Relaxed structures from a DFT study of C on Hf's site near the interface of amorphous HfO2 on amorphous InGaZn4O7

They can include metastable forms and reference structures, such as a clean host or a free molecule. Learned potentials proposed many of the starting structures, and made any amorphous part.

A periodic cell (CGa11Hf39In11O157Zn44, charge +1, net moment 1 μB), relaxed in r2SCAN:
263
Lattice="11 0 0 0 11 0 0 0 26.5684" pbc="T T T"
O 4.383 8.569 0.081
O 2.916 6.412 0.624
O 10.918 7.095 0.583
In 1.493 2.527 0.808
O 6.728 8.974 0.946
O 9.692 9.495 0.916
Zn 0.117 10.798 1.082
Zn 7.307 7.12 1.151
O 6.153 5.549 1.328
O 1.857 9.959 1.344
Zn 5.862 1.785 1.428
O 1.212 4.467 1.423
Zn 2.845 8.343 1.395
O 5.139 10.969 1.526
In 7.95 10.513 1.606
O 10.842 1.585 2.008
Zn 4.392 5.995 1.964
Zn 3.29 0.043 2.128
Zn 10.134 7.909 2.213
O 7.771 1.444 2.321
O 2.612 1.855 2.445
Zn 5.499 9.149 2.547
O 5.372 3.242 2.577
O 8.873 4.12 2.696
Zn 6.901 4.356 2.715
Ga 9.278 2.356 2.778
O 8.389 7.252 2.814
O 4.191 7.795 2.841
Zn 1.432 5.157 3.173
O 3.413 5.415 3.599
O 7.017 9.953 3.603
Zn 0.963 1.835 3.694
In 3.716 3.205 3.743
O 0.09 6.489 3.66
O 10.241 9.159 3.927
O 3.968 10.567 3.987
In 9.014 5.703 4.143
Zn 5.761 0.244 4.393
O 1.692 3.522 4.414
O 9.941 1.861 4.514
Zn 8.184 8.7 4.502
O 7.058 4.875 4.64
Ga 3.596 7.045 4.583
O 2.169 8.347 4.571
Zn 10.126 10.927 4.737
Ga 0.386 7.936 4.776
O 5.018 2.064 5.042
O 1.256 0.284 5.058
Ga 2.728 10.025 5.166
Zn 6.364 3.353 5.508
O 8.237 7.185 5.703
O 5.028 7.382 5.695
Zn 1.027 4.686 5.901
O 10.023 4.947 5.877
Zn 9.552 3.046 6.107
Zn 6.495 6.14 6.106
O 8.859 10.355 6.103
O 2.362 6.087 6.275
O 5.988 10.833 6.394
Ga 1.181 1.336 6.613
O 0.067 7.906 6.579
O 7.757 2.408 6.747
Zn 4.691 1.315 6.792
Zn 5.353 8.965 6.765
Ga 7.672 0.487 6.94
O 0.465 2.984 6.907
O 5.345 4.511 6.914
O 3.285 9.459 6.878
O 2.858 1.103 7.33
In 9.439 6.552 7.345
Zn 10.189 9.538 7.364
Zn 3.691 5.303 7.471
Zn 1.992 7.669 7.532
O 0.058 0.295 7.651
O 7.609 5.532 8.053
O 6.335 8.34 8.392
Ga 2.671 10.457 8.442
O 5.222 2.025 8.543
In 6.571 3.667 8.466
Zn 0.611 3.838 8.704
O 10.662 5.527 8.736
O 7.678 0.272 8.757
O 9.4 8.367 8.765
O 1.445 9.087 8.812
O 2.578 4.154 8.893
O 3.512 6.919 8.873
Zn 3.311 2.375 9.22
Ga 0.191 0.905 9.394
Zn 4.632 8.406 9.501
O 4.173 10.293 9.618
Zn 5.748 0.54 9.674
O 2.009 0.806 9.713
In 6.727 6.493 9.685
O 10.553 2.562 9.762
In 7.739 9.36 9.814
O 5.356 4.908 10.107
In 10.963 8.899 10.312
O 10.077 10.838 10.35
Zn 8.328 1.386 10.394
In 3.305 5.507 10.429
O 7.341 3.106 10.468
Ga 10.28 5.848 10.469
O 8.445 6.072 10.938
O 6.069 8.093 10.926
O 6.979 0.013 11.131
O 4.013 2.153 11.084
O 0.558 7.031 11.082
Zn 5.527 3.349 11.422
In 3.161 0.176 11.515
O 8.978 8.819 11.519
Zn 10.86 2.542 11.738
Zn 8.462 4.199 11.657
O 10.487 4.479 11.748
O 1.597 9.726 11.817
O 2.381 4.668 12.139
O 3.814 6.944 12.123
Zn 2.151 7.947 12.061
Zn 9.382 10.614 12.22
O 9.143 1.607 12.318
O 1.235 1.438 12.441
Zn 2.641 2.761 12.64
Zn 8.351 7.34 12.575
O 4.639 9.973 12.614
Ga 5.186 8.131 12.651
Zn 0.66 5.554 12.943
Zn 6.408 10.844 12.958
O 5.134 4.043 13.287
Zn 3.628 5.386 13.542
O 6.57 7.068 13.453
Zn 1.021 10.853 13.524
O 3.721 1.306 13.624
O 8.276 4.114 13.604
O 1.453 7.239 13.72
O 10.25 9.987 13.849
O 6.632 1.647 13.872
Ga 8.386 2.276 13.903
O 9.661 6.59 13.893
Zn 6.563 5.12 14.026
Zn 10.771 8.136 14.336
O 7.24 9.633 14.281
O 2.389 3.464 14.604
Zn 4.058 10.47 14.611
O 4.585 8.396 14.657
Hf 4.971 2.312 14.765
O 0.346 4.383 14.777
O 2.121 10.018 14.927
O 9.367 1.483 15.225
C 1.468 3.963 15.312
Hf 2.633 7.87 15.33
Hf 9.352 5.241 15.397
O 3.264 5.964 15.379
Hf 8.837 10.373 15.391
Hf 6.625 7.926 15.509
O 7.398 5.964 15.653
O 4.868 0.736 16.062
O 5.13 3.869 16.088
O 0.73 7.918 16.13
O 8.572 8.391 16.119
O 8.218 3.747 16.197
O 1.201 1.367 16.541
O 7.614 0.436 16.616
O 1.663 4.111 16.573
O 10.406 10.043 16.575
O 5.371 6.552 16.995
O 5.983 9.116 17.021
Hf 1.411 10.363 16.958
O 9.874 6.053 17.127
O 3.021 8.868 17.1
Hf 3.594 4.934 17.179
Hf 8.789 2.082 17.264
Hf 6.713 4.76 17.441
Hf 10.219 8.072 17.482
Hf 5.918 0.114 17.714
O 10.254 3.512 17.958
Hf 4.566 8.01 18.161
O 2.228 0.684 18.295
O 10.173 1.012 18.349
Hf 0.924 2.331 18.369
O 7.332 2.946 18.384
O 3.072 6.419 18.43
O 5.026 4.409 18.569
O 0.536 9.354 18.603
O 7.765 5.911 18.768
O 2.49 3.814 18.878
O 8.861 8.707 18.953
O 4.79 9.915 18.974
O 7.526 0.394 19.09
O 5.111 1.52 19.178
Hf 9.688 5.136 19.185
O 0.279 6.846 19.306
Hf 9.342 10.685 19.661
O 5.665 7.472 19.832
Hf 4.213 3.207 20.019
Hf 1.862 5.648 20.065
Hf 7.72 7.665 20.277
O 0.756 1.869 20.378
Hf 7.285 2.085 20.45
O 8.791 3.696 20.416
O 0.234 4.434 20.354
Hf 1.093 8.767 20.413
Hf 4.391 0.01 20.568
O 2.447 10.283 20.616
O 2.689 7.52 20.835
O 9.075 1.227 20.936
O 9.067 6.397 20.966
O 10.905 10.328 21.047
O 5.884 3.493 21.086
O 3.386 1.681 21.216
O 3.386 4.783 21.219
O 8.367 9.548 21.318
O 6.197 0.532 21.419
Hf 10.289 2.839 21.475
Hf 4.704 7.429 21.686
Hf 1.615 0.714 21.863
O 4.752 9.473 21.89
O 10.984 8.002 22.089
O 6.758 7.967 22.16
O 1.262 5.841 22.322
O 5.664 5.899 22.598
O 7.597 2.485 22.698
Hf 6.643 10.025 22.673
O 1.427 3.028 22.756
Hf 9.994 6.135 22.755
O 10.817 1.058 22.94
Hf 9.956 9.877 22.871
Hf 6.383 4.074 23.034
O 10.164 4.093 23.067
Hf 2.676 4.457 23.112
O 1.584 9.701 23.062
O 3.641 7.43 23.417
Hf 1.613 7.645 23.422
O 8.124 5.463 23.538
O 4.47 3.454 23.601
O 8.292 10.803 23.624
O 8.969 8.037 23.696
O 2.359 0.947 23.826
Hf 7.051 7.103 24.141
O 5.685 0.611 24.243
Hf 0.436 2.347 24.519
O 6.138 8.941 24.497
Hf 7.668 1.476 24.619
O -0.001 6.737 24.571
O 2.411 5.679 24.746
Zn 9.067 4.076 24.845
O 10.712 9.718 24.811
Hf 4.035 1.841 24.86
O 7.098 3.523 25.018
O 9.483 2.077 25.064
Hf 1.824 10.369 25.061
O 5.589 6.066 25.24
O 2.087 8.349 25.301
O 2.315 2.976 25.445
Hf 3.885 7.091 25.466
O 10.928 4.106 25.641
Hf 9.853 8.114 25.707
O 3.642 0.005 25.801
O 8.139 7.111 25.937
O 0.801 0.895 26.064
Hf 5.542 10.167 26.081
O 7.237 0.402 26.334
Zn 5.874 4.368 26.325
Hf 1.043 5.64 26.339
O 4.978 2.615 26.421

A periodic cell (CGa11Hf39In11O157Zn44, charge +1, net moment 1 μB), relaxed in r2SCAN:
263
Lattice="11 0 0 0 11 0 0 0 26.5684" pbc="T T T"
O 4.382 8.558 0.096
O 2.91 6.395 0.641
O 10.912 7.088 0.586
In 1.504 2.517 0.813
O 9.692 9.492 0.908
O 6.729 8.963 0.953
Zn 0.119 10.787 1.101
Zn 7.311 7.109 1.156
O 6.159 5.537 1.33
O 1.866 9.947 1.315
Zn 5.872 1.771 1.43
O 1.2 4.45 1.423
Zn 2.849 8.327 1.423
O 5.149 10.957 1.533
In 7.954 10.498 1.62
O 10.848 1.572 2.012
Zn 4.404 5.981 1.974
Zn 3.297 0.027 2.122
Zn 10.13 7.904 2.211
O 7.776 1.431 2.334
O 2.623 1.839 2.44
O 5.378 3.233 2.567
Zn 5.505 9.13 2.565
O 8.885 4.107 2.68
Zn 6.914 4.338 2.707
Ga 9.286 2.343 2.785
O 8.393 7.242 2.808
O 4.193 7.777 2.847
Zn 1.441 5.147 3.166
O 3.419 5.396 3.595
O 0.101 6.483 3.639
O 7.026 9.94 3.605
Zn 0.972 1.822 3.69
In 3.726 3.192 3.739
O 10.251 9.161 3.906
O 3.981 10.555 3.976
In 9.023 5.694 4.126
Zn 5.774 0.247 4.375
O 1.703 3.508 4.4
O 9.952 1.851 4.519
Zn 8.203 8.715 4.534
O 7.074 4.854 4.628
Ga 3.591 7.018 4.599
O 2.178 8.341 4.556
Ga 0.394 7.935 4.749
Zn 10.144 10.917 4.755
O 1.266 0.272 5.047
O 5.029 2.056 5.031
Ga 2.743 10.016 5.16
Zn 6.382 3.335 5.501
O 8.246 7.17 5.687
O 5.046 7.365 5.673
Zn 1.045 4.686 5.879
O 10.042 4.939 5.851
Zn 9.571 3.043 6.11
Zn 6.508 6.121 6.084
O 8.878 10.31 6.105
O 2.397 6.08 6.247
O 6.011 10.828 6.37
O 0.075 7.886 6.548
Ga 1.192 1.343 6.594
O 7.775 2.388 6.736
Zn 5.385 8.96 6.715
Zn 4.705 1.296 6.781
Ga 7.699 0.463 6.932
O 0.498 3 6.889
O 5.358 4.497 6.904
O 3.316 9.439 6.86
O 2.868 1.077 7.295
In 9.46 6.549 7.316
Zn 10.264 9.528 7.386
Zn 3.708 5.291 7.477
Zn 2.004 7.659 7.503
O 0.021 0.344 7.615
O 7.648 5.486 8.005
O 6.371 8.33 8.331
In 6.585 3.635 8.446
Ga 2.679 10.447 8.42
O 5.22 2.008 8.531
O 7.678 0.267 8.748
Zn 0.644 3.858 8.685
O 10.703 5.552 8.7
O 1.384 9.116 8.7
O 9.428 8.351 8.771
O 2.609 4.151 8.895
O 3.505 6.913 8.865
Zn 3.318 2.357 9.22
Ga 0.201 0.922 9.366
Zn 4.659 8.401 9.411
In 6.753 6.476 9.594
O 4.169 10.267 9.595
Zn 5.728 0.52 9.667
O 2.021 0.801 9.684
O 10.604 2.588 9.737
In 7.782 9.368 9.802
O 5.373 4.907 10.076
In 0.013 8.902 10.317
O 10.077 10.852 10.305
Zn 8.306 1.371 10.406
O 7.35 3.109 10.45
In 3.327 5.494 10.438
Ga 10.283 5.869 10.427
O 6.111 8.058 10.835
O 8.448 6.113 10.894
O 6.95 0.005 11.115
O 4.033 2.137 11.078
O 0.573 7.001 11.099
Zn 5.55 3.351 11.407
In 3.113 0.115 11.537
O 9.014 8.87 11.533
Zn 8.454 4.24 11.632
Zn 10.891 2.594 11.706
O 10.46 4.502 11.697
O 1.596 9.66 11.67
Zn 2.208 7.954 12.048
O 3.816 6.87 12.132
O 2.372 4.634 12.154
Zn 9.53 10.669 12.199
O 9.165 1.661 12.282
O 1.269 1.454 12.381
Zn 8.31 7.381 12.512
Ga 5.208 8.063 12.496
Zn 2.724 2.724 12.56
O 4.631 9.825 12.563
Zn 0.702 5.553 12.9
Zn 6.327 10.854 12.926
O 5.105 4.035 13.261
O 6.533 7.109 13.417
O 3.82 1.083 13.537
O 8.189 4.183 13.573
Zn 3.565 5.302 13.616
O 1.464 7.317 13.714
O 6.609 1.665 13.818
Ga 8.341 2.342 13.828
Zn 0.981 0.334 13.928
O 9.558 6.793 13.935
O 10.3 10.146 13.88
Zn 6.49 5.143 14.035
Zn 10.818 8.274 14.251
O 7.182 9.682 14.294
O 0.023 4.792 14.537
O 2.813 3.188 14.615
Zn 4.045 10.391 14.619
Hf 4.928 2.282 14.744
O 4.503 8.392 14.79
O 2.082 10.082 15.024
O 9.276 1.549 15.182
O 1.082 1.911 15.311
Hf 9.287 5.355 15.402
O 3.131 5.888 15.438
Hf 2.583 7.807 15.364
Hf 8.796 10.446 15.364
C 1.921 2.814 15.495
Hf 6.557 7.999 15.47
O 7.286 6.046 15.642
O 4.86 0.758 16.09
O 5.162 3.854 16.082
O 0.668 7.991 16.137
O 8.524 8.473 16.112
O 8.187 3.845 16.214
O 1.984 3.429 16.64
O 10.389 10.157 16.556
O 7.619 0.463 16.659
Hf 1.399 10.229 17.016
O 5.284 6.489 17.05
O 5.952 9.096 17.059
Hf 8.786 2.158 17.209
Hf 3.584 4.86 17.21
O 9.818 6.137 17.179
O 2.926 8.809 17.198
Hf 6.677 4.775 17.439
Hf 10.094 8.14 17.426
Hf 5.91 0.112 17.74
O 1.897 0.906 17.837
O 10.284 3.6 17.875
Hf 4.532 7.97 18.195
O 10.131 1.117 18.356
O 7.322 2.917 18.375
Hf 0.865 2.446 18.532
O 3.036 6.365 18.459
O 5.012 4.351 18.587
O 0.396 9.371 18.644
O 7.733 5.902 18.804
O 2.483 3.843 18.978
O 8.8 8.707 18.954
O 4.735 9.914 18.97
O 7.49 0.333 19.144
O 5.073 1.502 19.197
Hf 9.678 5.171 19.197
O 0.301 6.835 19.42
Hf 9.351 10.687 19.646
O 5.641 7.464 19.852
Hf 4.214 3.196 20.076
Hf 1.867 5.629 20.113
O 0.242 4.343 20.294
Hf 7.697 7.655 20.294
O 0.746 1.828 20.433
Hf 7.288 2.062 20.44
O 8.799 3.675 20.393
Hf 1.059 8.722 20.425
O 2.416 10.277 20.566
Hf 4.377 10.983 20.587
O 9.073 1.204 20.942
O 2.689 7.518 20.869
O 9.065 6.393 20.979
O 5.9 3.474 21.103
O 10.895 10.306 21.066
O 3.367 1.654 21.24
O 3.411 4.787 21.282
O 8.366 9.54 21.327
O 6.179 0.535 21.444
Hf 10.257 2.825 21.513
Hf 4.695 7.408 21.713
Hf 1.611 0.658 21.899
O 4.736 9.459 21.909
O 10.986 8.002 22.12
O 6.746 7.967 22.171
O 1.246 5.817 22.331
O 5.688 5.889 22.614
O 7.636 2.488 22.703
Hf 6.63 10.025 22.685
O 1.402 3.015 22.775
Hf 9.979 6.146 22.782
Hf 9.93 9.871 22.874
O 10.806 1.028 22.961
Hf 6.394 4.059 23.048
O 10.144 4.108 23.06
O 1.643 9.684 23.071
Hf 2.663 4.43 23.151
O 3.649 7.407 23.443
Hf 1.62 7.63 23.434
O 4.474 3.438 23.608
O 8.121 5.455 23.566
O 8.279 10.792 23.64
O 8.96 8.025 23.703
O 2.344 0.937 23.853
O 5.69 0.604 24.249
Hf 7.039 7.094 24.153
Hf 0.443 2.314 24.538
O 6.135 8.935 24.508
Hf 7.67 1.467 24.636
O 10.996 6.729 24.583
O 2.402 5.672 24.76
O 10.725 9.699 24.801
Hf 4.041 1.825 24.867
Zn 9.073 4.065 24.854
O 7.098 3.507 25.028
O 9.486 2.066 25.078
Hf 1.833 10.344 25.088
O 5.585 6.052 25.254
O 2.084 8.324 25.316
O 2.323 2.974 25.443
Hf 3.882 7.075 25.493
O 10.935 4.092 25.633
Hf 9.85 8.11 25.714
O 3.652 10.99 25.808
O 8.137 7.105 25.942
O 0.81 0.881 26.08
Hf 5.548 10.152 26.098
O 7.241 0.396 26.346
Zn 5.872 4.353 26.335
Hf 1.035 5.631 26.349
O 4.978 2.6 26.425

A periodic cell (CGa11Hf39In11O157Zn44, charge +2), relaxed in r2SCAN:
263
Lattice="11 0 0 0 11 0 0 0 26.5684" pbc="T T T"
O 4.39 8.575 0.096
O 2.913 6.417 0.647
O 10.912 7.101 0.587
In 1.471 2.533 0.814
O 9.685 9.497 0.917
O 6.713 8.956 0.985
Zn 0.109 10.799 1.089
Zn 7.31 7.11 1.159
O 6.162 5.539 1.339
O 1.87 9.965 1.281
Zn 5.91 1.774 1.429
O 1.2 4.469 1.426
Zn 2.851 8.343 1.426
O 5.168 10.964 1.525
In 7.957 10.493 1.644
O 10.833 1.582 2.012
Zn 4.398 6 1.98
Zn 3.301 0.048 2.09
Zn 10.12 7.91 2.215
O 7.767 1.439 2.335
O 2.623 1.851 2.426
O 5.379 3.239 2.554
Zn 5.487 9.145 2.6
O 8.861 4.118 2.696
Zn 6.903 4.353 2.733
Ga 9.276 2.353 2.798
O 8.381 7.242 2.802
O 4.188 7.784 2.856
Zn 1.438 5.162 3.17
O 3.426 5.396 3.595
O 0.093 6.496 3.633
O 7.024 9.949 3.612
Zn 0.968 1.833 3.684
In 3.714 3.202 3.738
O 10.237 9.168 3.912
O 3.989 10.553 3.944
In 9.02 5.716 4.138
Zn 5.77 0.262 4.383
O 1.692 3.521 4.393
O 9.948 1.863 4.523
O 2.176 8.352 4.547
O 7.054 4.864 4.636
Ga 3.58 7.01 4.63
Zn 8.202 8.771 4.607
Ga 0.394 7.946 4.745
Zn 10.155 10.93 4.762
O 1.269 0.285 5.032
O 5.022 2.073 5.018
Ga 2.749 10.029 5.142
Zn 6.388 3.331 5.526
O 8.217 7.174 5.688
O 5.055 7.373 5.677
Zn 1.036 4.71 5.877
O 10.028 4.961 5.856
Zn 9.573 3.061 6.123
Zn 6.499 6.121 6.127
O 8.86 10.306 6.086
O 2.405 6.101 6.228
O 6.008 10.849 6.364
O 0.064 7.882 6.538
Ga 1.184 1.371 6.578
O 7.773 2.403 6.727
Zn 5.375 8.973 6.732
Zn 4.701 1.312 6.779
O 3.33 9.461 6.84
Ga 7.699 0.479 6.929
O 0.502 3.033 6.883
O 5.337 4.513 6.894
O 2.859 1.094 7.268
In 9.442 6.573 7.342
Zn 10.292 9.551 7.381
Zn 3.692 5.316 7.502
Zn 1.997 7.683 7.504
O 10.966 0.407 7.576
O 7.588 5.535 7.991
O 6.356 8.354 8.348
Ga 2.68 10.479 8.395
O 5.193 2.04 8.526
In 6.556 3.671 8.472
O 1.343 9.187 8.625
O 7.665 0.3 8.742
Zn 0.62 3.879 8.689
O 10.638 5.536 8.719
O 9.409 8.384 8.733
O 2.59 4.177 8.899
O 3.471 6.938 8.858
Zn 3.297 2.385 9.232
Ga 0.182 0.951 9.339
Zn 4.64 8.414 9.43
In 6.746 6.499 9.641
O 4.151 10.288 9.585
Zn 5.706 0.558 9.678
O 2.005 0.829 9.659
O 10.59 2.61 9.745
In 7.766 9.396 9.786
O 5.341 4.928 10.072
In 0.002 8.93 10.275
O 10.072 10.872 10.281
Zn 8.301 1.396 10.405
O 7.34 3.138 10.451
In 3.277 5.522 10.454
Ga 10.317 5.885 10.472
O 8.459 6.131 10.899
O 0.641 7.048 10.945
O 6.059 8.075 10.857
O 6.935 0.03 11.101
O 4.041 2.133 11.072
Zn 5.541 3.38 11.415
In 3.087 0.105 11.516
O 8.994 8.891 11.498
Zn 8.468 4.263 11.632
Zn 10.9 2.601 11.712
O 10.48 4.52 11.729
O 1.591 9.646 11.654
O 3.776 6.868 12.143
Zn 2.111 7.9 12.057
O 2.371 4.592 12.179
Zn 9.538 10.674 12.182
O 9.169 1.666 12.268
O 1.277 1.447 12.379
Zn 8.292 7.424 12.524
Ga 5.159 8.065 12.536
Zn 2.753 2.697 12.592
O 4.625 9.854 12.57
Zn 6.35 10.853 12.916
Zn 0.702 5.331 13.129
O 5.108 4.029 13.27
O 6.504 7.102 13.411
O 3.813 1.098 13.522
O 8.19 4.185 13.566
Zn 3.576 5.306 13.614
O 1.414 7.215 13.718
O 6.623 1.661 13.823
Ga 8.358 2.349 13.82
Zn 0.973 0.314 13.918
O 9.478 6.852 13.947
O 10.301 10.137 13.862
Zn 6.502 5.147 14.042
Zn 10.787 8.243 14.221
O 7.196 9.669 14.27
O 2.812 3.163 14.64
Zn 4.048 10.379 14.58
Hf 4.947 2.283 14.75
O 0.004 4.53 14.68
O 4.496 8.37 14.741
O 2.097 10.045 14.989
O 9.285 1.532 15.165
Hf 9.379 5.327 15.314
Hf 2.565 7.789 15.331
O 1.144 1.812 15.363
O 3.139 5.875 15.444
Hf 8.797 10.441 15.35
C 1.943 2.756 15.528
Hf 6.58 7.976 15.45
O 7.259 6.031 15.654
O 4.856 0.723 16.057
O 5.175 3.831 16.089
O 0.661 7.994 16.115
O 8.5 8.495 16.144
O 8.213 3.854 16.212
O 10.398 10.159 16.535
O 7.625 0.461 16.658
O 2.019 3.362 16.677
O 5.927 9.075 17.033
Hf 1.4 10.207 16.986
O 5.266 6.455 17.068
Hf 8.812 2.167 17.169
Hf 3.593 4.852 17.215
O 9.829 6.122 17.177
O 2.919 8.772 17.173
Hf 6.698 4.779 17.403
Hf 10.085 8.114 17.402
Hf 5.909 0.083 17.713
O 1.919 0.844 17.882
O 10.299 3.569 17.92
Hf 4.52 7.954 18.18
O 10.135 1.088 18.346
O 7.338 2.884 18.354
Hf 0.891 2.403 18.524
O 3.03 6.345 18.476
O 5.023 4.326 18.583
O 0.397 9.353 18.624
O 7.738 5.9 18.818
O 2.473 3.826 19.014
O 8.818 8.678 18.966
O 4.725 9.902 18.959
O 7.475 0.274 19.14
O 5.095 1.493 19.198
Hf 9.696 5.163 19.174
O 0.31 6.826 19.433
Hf 9.354 10.66 19.625
O 5.634 7.446 19.846
Hf 4.22 3.193 20.067
Hf 1.865 5.621 20.123
O 0.22 4.365 20.343
Hf 7.699 7.607 20.264
O 0.741 1.836 20.443
Hf 7.286 2.049 20.369
O 8.776 3.668 20.392
Hf 1.06 8.717 20.404
O 2.425 10.27 20.581
Hf 4.387 10.974 20.577
O 9.06 1.196 20.913
O 2.684 7.52 20.887
O 9.066 6.371 20.999
O 5.914 3.444 21.109
O 10.899 10.304 21.054
O 3.375 1.646 21.232
O 3.449 4.814 21.286
O 8.379 9.537 21.341
O 6.195 0.537 21.448
Hf 10.233 2.82 21.497
Hf 4.702 7.394 21.699
Hf 1.619 0.662 21.89
O 4.761 9.442 21.894
O 10.994 8.001 22.117
O 6.762 7.943 22.156
O 1.254 5.819 22.35
O 5.727 5.882 22.634
Hf 6.666 10.002 22.649
O 7.687 2.482 22.738
O 1.452 3.03 22.792
Hf 10.015 6.134 22.771
Hf 9.952 9.862 22.864
O 10.812 1.04 22.962
Hf 6.404 4.036 23.025
O 10.176 4.078 23.08
O 1.62 9.7 23.082
Hf 2.696 4.457 23.15
O 3.664 7.385 23.439
Hf 1.637 7.645 23.424
O 4.496 3.439 23.617
O 8.152 5.426 23.606
O 8.294 10.776 23.65
O 8.972 8.005 23.701
O 2.365 0.939 23.853
Hf 7.05 7.088 24.138
O 5.697 0.621 24.273
Hf 0.461 2.342 24.522
O 6.15 8.934 24.497
Hf 7.685 1.435 24.638
O 0.016 6.739 24.584
Zn 9.073 4.051 24.844
O 2.423 5.669 24.779
O 10.725 9.703 24.814
Hf 4.038 1.831 24.866
O 7.093 3.49 25.039
O 9.488 2.096 25.093
Hf 1.828 10.357 25.097
O 5.598 6.064 25.271
O 2.107 8.338 25.304
O 2.342 2.967 25.466
Hf 3.889 7.084 25.494
O 10.948 4.098 25.642
Hf 9.855 8.113 25.708
O 3.659 0.011 25.821
O 8.12 7.133 25.953
O 0.798 0.897 26.071
Hf 5.552 10.158 26.075
Zn 5.888 4.38 26.326
O 7.258 0.372 26.357
O 5.03 2.62 26.434
Hf 1.042 5.647 26.352
